With r2SCAN, we obtain for an O atom (bonded to 1 In and 3 Zn; 3.96 Å from the defect) at an O vacancy holding two H (charge 0; as two H on metals; the missing O was bonded to 1 Ga and 2 Zn; nearest metals Zn at 1.7 Å, Ga at 2.2 Å, Zn at 2.6 Å, Zn at 3.3 Å and Ga at 3.7 Å) in InGaZnO4 in a low-density amorphous state at 5.53 g/cm³ (remark: not checked against measurements; a learned potential made the glass; includes a lasting rearrangement of the glass; with the core hole its sign may differ) an initial-state O 1s core-level shift (CLS) from the mean O binding energy in the defect-free film of 0.05 eV and an initial-state O 1s core-level shift (CLS) from the same atom's binding energy in the pristine structure of 0.06 eV.